Simulation summary

With HSE06@PBE, we obtain for the NaCl-type sodium bromide (001) surface (5.9 Å thick film) an IP of 7.36 eV.
With HSE06 hybrid DFT, we obtain for the lithium aluminum hydride (110) surface (P4̄3m, #215) (14.2 Å thick film) an IP of 7.63 eV.
With r²SCAN+D3(BJ), we obtain for a 2D sheet of In₄Ga₂TeSe₅ (Cm, #8) (layer number N = 1) an IP of 5.74 eV.
Calculations on a 2D sheet of 1T-PtSSe (2 ML) with DFT-LDA (remark: doubtful) yield an IP of 5.87 eV.
With RPBE, we obtain for the (110) surface of ZrSnSe4 (Imma) (10.9 Å film) an IP of 5.67 eV.
Calculations on the InAlO₃ (112̄0) surface (R3m, #160) (9.7 Å thick film) with DFT-LDA yield an IP of 6.00 eV.
Calculations on a 2D sheet of HfPtS₂Se₂ (Pm, #6) (layer number N = 1) with rev-vdW-DF2 (remark: doubtful) yield an IP of 5.88 eV.
Calculations on the rutile hafnium oxide (001) surface (8.0 Å thick film) with DFT (PBEsol) yield an IP of 5.23 eV.
Calculations on a sheet of WSSe (R3m) (2 layers) with PBE+D3(BJ) (remark: doubtful) yield an IP of 5.60 eV.
Calculations on the (0001) surface of alpha-quartz GeO2 (P3221) (5.8 Å film) with PBE+D3(BJ) yield an IP of 8.18 eV.
Calculations on the Ge₃SSeTe (010) surface (Cm, #8) (8.0 Å thick film) with DFT (PBE) yield an IP of 4.96 eV.
With DFT (PBEsol), we obtain for the GeSiN₂O (001) surface (P2₁, #4) (9.6 Å thick film) an IP of 6.52 eV.
With HSE06@PBE, we obtain for the ordered PbS₀.₅Te₀.₅ (010) surface (C2/m, #12) (17.6 Å thick film) an IP of 4.86 eV.
Calculations on the (010) surface of In2GaP3 (Imm2) (18.2 Å film) with HSE06@PBE yield an IP of 5.47 eV.
Calculations on the (11-20) surface of GaAlP2 (R3m) (7.7 Å film) with HSEsol yield an IP of 6.07 eV.
Calculations on the scheelite-type NaO₄I (001) surface (5.7 Å thick film) with r2SCAN meta-GGA yield an IP of 8.64 eV.